formula & system & theory & remark & substitutional formation energy E$_{form}$ (Pd supplied by solid palladium, Ti removed to solid titanium) [eV] \\
\hline
substitutional Pd on the Ti site 4.5 Å below the Si-terminated C49-TiSi$_2$(021) surface & axes a < c < b & RPBE on rescaled rev-vdW-DF2 geometries & the same calculation in rev-vdW-DF2 missed its lab check on pure metals; the real surface would probably be partly covered by its own adatoms & 2.31 \\